transition-state theory on rev-vdW-DF2//r2SCAN+rVV10 run on Cu (111), bare, MoO2Cl2 adsorbed on a full inhibitor layer of acetylacetone (enol) (bound by Hacac → C5H7O2* + ½ H2; 2.7 per nm²), 1.48 nm² surface unit cell (remark: not checked against measurements; the adsorbed precursor is ionized, so this holds only at about one per cell; with estimated vibrations) finished: log10 of the molecular desorption rate constant in s⁻¹ at 250 °C = 12.4
transition-state theory on rev-vdW-DF2//r2SCAN+rVV10 run on W (110), bare, bis(tert-butylimido)bis(dimethylamido)molybdenum adsorbed on a full inhibitor layer of ethanol (bound by EtOH → C2H5O* + ½ H2; 6.7 per nm²), 1.48 nm² surface unit cell (remark: not checked against measurements; with estimated vibrations) finished: log10 of the molecular desorption rate constant in s⁻¹ at 150 °C = 12.6